LDA predicts that trigonal CsPbAlCl₆ (P312) has a theoretical band gap E_g of 3.80 eV.
PBEsol gives SiN2 (Pa-3) (-2% uniaxial strain along [111]) an E_strained − E_unstrained of 7.729 meV/atom and a σ_uniaxial (tensile > 0) of -17.07 GPa.